Computed values

[PBE] GeSnSi₄N₈ in Pm: avg. distance from Si to its 4 NNs = 1.768 Å, avg. distance from Sn to its 4 NNs = 1.990 Å
[r²SCAN+rVV10] W₂SSeTe₂ in P3m1, neutral W vacancy (next to 3 S and 3 Te), 24-atom cell: average outward displacement of the defect's nearest neighbors = 0.003 Å, displacement d_max of the most displaced host atom = 0.362 Å
[PET-OMat-S+D3(BJ) (machine-learned potential)] MnBi₂Se₂Te₂ in R3̄m, neutral Se vacancy, 28-atom cell, from the pure elements: energy of formation = 2.34 eV
[HSE06@PBE] BiSb3TeSe5, sheet: calculated E_gap = 1.02 eV
[PBE] Al₃NP₂ in C222: calculated gap between the highest occupied and lowest unoccupied levels = 0.000 eV
[LDA] zincblende ZnSe(110) slab in F4̄3m, 7.9 Å film: calculated E_gap = 1.88 eV; vs experiment: ZnSe (F-43m): band gap = 2.7 eV (p-type)
[PET-OMat-S (machine-learned potential)] HfTaC₂ in P4/mmm: lowest ω_opt(Γ) (< 0 if imaginary) = 159.1 cm-1
[PBE+D3(BJ)] massicot (PbO), atomically thin sheet, 2 layers: cleavage energy = 0.41 J/m^2
[RPBE] L12 MnNi₃ in Pm3̄m: calculated E_gap = 0.00 eV; vs experiment: band gap = 0 eV (ordered fcc, metallic, no gap)
[r²SCAN] hcp Ca in P63/mmc (remark: doubtful): average DOS within approximately ±0.4 eV of the Fermi level = 1.189 states/eV per atom
[MS2] LaIrGe₃ in I4mm, Si at the Ge position (4-fold site), 16.7% Si: average DOS within approximately ±0.4 eV of the Fermi level = 0.306 states/eV per atom
[r²SCAN] B2 LuAu(110) slab in Pm3̄m, 7.4 Å film: mean nearest-neighbour distance = 2.963 Å, extent of the slab's atomic coordinates along the surface normal = 4.926 Å, minimum atomic pair distance r_min = 2.902 Å
[PBEsol+D3(BJ)] BiSb3Te6, sheet: calculated E_gap = 0.79 eV
[MACE-MPA-0+D3(BJ) (machine-learned potential)] MgZn₂O₃ in Pmm2, N at the O position (site 4 of 4), 1 in 24: ΔE_sub = 4.82 eV
[PBEsol] InGaAsSb in Pm, neutral Sb vacancy (next to 1 Ga and 3 In), 32-atom cell: calculated gap between the highest occupied and lowest unoccupied levels = 0.000 eV
[LDA] L10 NiFe: formation enthalpy = -0.04 eV atom⁻¹
[PW91] HfSSe in P3m1, atomically thin sheet, 2 layers: calculated E_gap = 0.68 eV
[PBE] gamma-TiAl(110) slab in P4/mmm, 17.9 Å film: average DOS within approximately ±0.2 eV of the Fermi level = 0.967 states/eV per atom
[PBE] Bi₄PO₄Cl in C2/m: cell parameter a = 12.61 Å, b-axis length = 3.885 Å, unit cell dimension c = 8.140 Å, calculated density = 8.227 g/cc, mean nearest-neighbour distance = 2.405 Å, ∠(a, c) of the conventional cell = 101.9 deg
[PBEsol] SnPbS₂(110) slab in P4/mmm, 14.6 Å film: mean nearest-neighbour distance = 2.758 Å, extent of the slab's atomic coordinates along the surface normal = 11.59 Å, minimum atomic pair distance r_min = 2.652 Å
[HSE06] In₂Ga₂P₃As(112̄0) slab in R3m, 4.1 Å film: valence band maximum below the vacuum level = 5.88 eV
[PBEsol] Fe₂As(100) slab in P4/nmm, 8.9 Å film: surface energy σ = 1.74 J/m^2
[PBE] VTaO₄ in Pmn2₁: average DOS within approximately ±0.4 eV of the Fermi level = 0.382 states/eV per atom, spin polarization near the Fermi level = 73.37 %, maximum local spin moment = 1.831 μ_B
[WC] NbNiSi(110) slab in F4̄3m, 8.0 Å film: average DOS within approximately ±0.2 eV of the Fermi level = 0.446 states/eV per atom